DFT results

Crystal & Symmetry & System & Theory & Remark & Result & measured \\
\hline
Ge$_2$SeS & Pmc2$_1$ & Li$_{Ge}$ center & a hydrogen-like model (on r2SCAN+rVV10's band mass) & a hydrogen-like estimate & defect's acceptor level, above the valence-band top 0.05 eV; defect's deepest level, from the nearer band edge 0.05 eV & - \\
Ca4TeS3 & Pm-3m & - & TDDFT on the F centre (PBE0, in an embedded cluster) & - & mean energy of the F centre's absorption band by TDDFT 2.84 eV; photon energy of the lowest part of the F centre's band by TDDFT 2.84 eV; splitting of the F centre's band by TDDFT 0.00 eV & - \\
Li$_{11}$Nb$_{12}$O$_{36}$ & P1 & - & r²SCAN & - & bulk modulus 111 GPa & - \\
NiCo$_8$Rh$_{15}$S$_{32}$ & R$\bar{3}$m & - & r²SCAN & the magnetic order is undecided & largest atomic moment 2.11 μB; magnetisation 0.01 T & - \\
chalcopyrite AgInS$_2$ & I$\bar{4}$2d & - & r2SCAN+rVV10 & - & density 4.91 g/cm³; energy above competing phases -10 meV/atom; cohesive energy 3.55 eV/atom & density = 5 g/cm³ (chalcopyrite, X-ray) \\
Mn$_2$Al$_3$ & P4$_1$32 & - & r²SCAN & - & volume 14.0 Å³ per atom & - \\
LiSrAl$_3$N$_4$ & P$\bar{1}$ & - & DD-RSH-CAM with spin-orbit coupling & - & theoretical band gap 4.91 eV & band gap = 4.7 eV \\
IrPd2Be3 & P4/mmm & - & r²SCAN & - & volume 11.1 Å³ per atom & - \\
Sr2MnSbO6 & I4/m & neutral Mn vacancy, Mn-rich & r2SCAN+U & - & defect formation energy 7.17 eV & - \\
Mg5ZnO6 & C2/m & - & NEVPT2 & - & energy of Ni²⁺'s ³T2 band 1.144 eV; energy of Ni²⁺'s ³T1(F) band 1.93 eV; energy of Ni²⁺'s ³T1(P) band 3.48 eV & - \\
Mg$_4$Mo$_2$O$_9$ & P$\bar{3}$c1 & (0001)-oriented surface & r²SCAN & - & surface energy 0.93 J/m² & - \\
Hg6Si2O7 & C2/m & - & DD-RSH-CAM with spin-orbit coupling & - & theoretical excess of the least direct gap over the band gap by DD-RSH-CAM 0.47 eV & - \\
Sr$_4$Sn$_{11}$WO$_{16}$ & P1 & - & HSE06 & - & theoretical band gap 1.20 eV & - \\
Zr$_2$TaB$_6$ & P6/mmm & - & r²SCAN & - & density 8.02 g/cm³; energy above competing phases 9 meV/atom; states at Fermi level 0.19 per eV per atom & - \\
Cu2Mo3Se4 & P-1 & (110) surface & r²SCAN & - & work function 5.13 eV & - \\
ZrPdAs & Pmmn & (001)-oriented surface & r²SCAN & - & surface energy 1.43 J/m² & - \\